{"formula": "GaSb", "sg": "F-43m", "case": "in compression along [100], other stresses relaxed", "xc": "DFT-PBEsol", "compressive true stress σ_true at 12% compressive strain [GPa]": 4.66, "compressive true stress σ_true at 14% compressive strain [GPa]": 4.79, "compressive true stress σ_true at 16% compressive strain [GPa]": 4.77, "compressive true stress σ_true at 18% compressive strain [GPa]": 4.64}
{"formula": "LiNbO3", "sg": "R3c", "case": "LiNbO3 prototype, [0001] compression, all other stresses zero", "xc": "RPBE", "remark": "past the first instability in r2SCAN", "compressive true stress σ_true at 16% compressive strain [GPa]": 30.7}
{"formula": "BAs", "sg": "F-43m", "case": "under uniaxial compression along [100], all other stress components relaxed", "xc": "DFT (r2SCAN)", "compressive true stress σ_true at 24% compressive strain [GPa]": 35.0, "compressive true stress σ_true at 26% compressive strain [GPa]": 34.8, "compressive true stress σ_true at 28% compressive strain [GPa]": 34.7, "compressive true stress σ_true at 30% compressive strain [GPa]": 33.4}